DFT results

r²SCAN run on La5Pt2Sn in Fmmm, #69, neutral vacant La site (VLa) (site 1 of 3), 32-atom cell, from the pure elements finished: E_form = 1.04 eV